DFT results

Ge1 Hf1 Mn1 (P4/nmm); r²SCAN; site moments (Hf): -0.10 μB; site moments (Mn): 3.39 μB; site moments (Ge): -0.05 μB